Computed values

Task: estimate the VASP (PBEsol with hybrid band edges) result for a 4H-SiC crystal grown in hydrogen (10^−1 bar, 1400 °C, anion share 1) with Al incorporated at 10^17.2 cm⁻³ and then heat-treated at 1200 °C (remark: hydrogen from H2 or its compound with the anion, whichever gives it the lower chemical potential; an upper limit).
Answer: decimal logarithm of the compensation charge density in cm⁻³ 12

Q: What does DFT (PBE) give for Co₂Ge₂Sr (I4/mmm)?
A: The ρ is 6.56 g/cm^3, the energy above the convex hull of competing phases is -85 meV atom⁻¹, the crystal binding energy relative to isolated atoms is 4.24 eV atom⁻¹ and the density of states at the Fermi level is 0.41 per eV per atom.

Task: estimate the r²SCAN+rVV10 result for cadmium iodate (C2/c).
Answer: magnetic moment 0.00 Bohr magnetons per atom

Task: estimate the r2SCAN meta-GGA result for Ge₂Rh₂Y (I4/mmm).
Answer: ρ 8.40 g/cm^3, energy above the convex hull of competing phases -41 meV atom⁻¹, crystal binding energy relative to isolated atoms 5.51 eV atom⁻¹ and density of states at the Fermi level 0.48 per eV per atom

Q: What does HSE06 hybrid DFT give for aluminum oxychloride (Pmmn)?
A: The computed VBM–CBM gap is 7.42 eV.

Task: estimate the r2SCAN meta-GGA result for Ho₂Pt (Pnma) (remark: 4f levels left out).
Answer: computed VBM–CBM gap 0.00 eV

Task: estimate the r2SCAN meta-GGA result for Ge₂SbSeTi₂ (P4/nmm).
Answer: mean atomic volume 17.9 Å3/atom

Q: What does our DFT code (PBE) give for Al₃Li containing 3% beryllium in place of aluminum?
A: The glide-plane antiphase boundary energy γ_APB is 130 mJ/m², the cross-slip plane antiphase boundary energy is 62 mJ/m² and the lattice parameter change on solute addition is -0.519 %.